Computed values

At the r2SCAN + Landauer transport level, interstitial C at the Σ5 (310)[001] symmetric tilt grain boundary in θ-CuAl2 (2.2 solute atoms/nm²) (remark: this method missed its lab check on pure metals' clean boundaries; may include another fault beside the boundary; may not be converged) shows a specific resistance added to the clean boundary's of 0.388 fΩ m², a specific resistance of 0.890 fΩ m², a mean electron reflection probability of 45.1 % and a Landauer conductance per area of 0.5068 ×10¹⁵ S/m².
According to r2SCAN + Landauer transport, Ru at the Σ5 (310)[001] symmetric tilt grain boundary in bcc W (substituting for W, 3.15 solute atoms per nm²) (remark: this method missed its lab check on pure metals' clean boundaries; may not be converged) has a specific resistance added to the clean boundary's of 0.030 fΩ m², a specific resistance of 1.16 fΩ m², a mean electron reflection probability of 50.3 % and a Landauer conductance per area of 0.4324 ×10¹⁵ S/m².